DFT results

* theta-Al2O3 (C2/m), interstitial H next to interstitial H, charge -1, spin 1/2, about C1 symmetry, nucleus: O with 3 Al at 1.77 to 1.88 Å, 2.26 Å from the atom with the most spin: HSE06 (remark: this charge is never the stable one) ¹⁷O A-tensor eigenvalue of smallest magnitude -29.7 MHz, intermediate-magnitude principal value of the ¹⁷O hyperfine tensor -29.8 MHz, largest-magnitude principal value of the ¹⁷O hyperfine tensor -49.4 MHz, A_iso^core(¹⁷O) 4.61 MHz
* monoclinic zirconium dioxide, Hf_Zr-O_i associate, charge -1, spin 1/2, about C1 symmetry, nucleus: O with 1 Hf at 2.05 Å and 2 Zr at 2.07 to 2.12 Å, 4.48 Å from the atom with the most spin: HSE06 (remark: this charge is never the stable one) ¹⁷O A-tensor eigenvalue of smallest magnitude -2.09 MHz, intermediate-magnitude principal value of the ¹⁷O hyperfine tensor -2.24 MHz, largest-magnitude principal value of the ¹⁷O hyperfine tensor -11.3 MHz, A_iso^core(¹⁷O) 2.40 MHz
* HfO2 (hafnia) (Pca21, No. 29), Ti_Hf-H_i associate, charge -2, spin 1/2, about C1 symmetry, nucleus: O with 2 Hf at 2.05 to 2.07 Å, 1 Ti at 2.08 Å and 1 H at 2.34 Å, 2.08 Å from the atom with the most spin: HSE06 (remark: the electron may be partly the host's own) ¹⁷O A-tensor eigenvalue of smallest magnitude 1.35 MHz, intermediate-magnitude principal value of the ¹⁷O hyperfine tensor 3.96 MHz, largest-magnitude principal value of the ¹⁷O hyperfine tensor 4.60 MHz, A_iso^core(¹⁷O) -1.06 MHz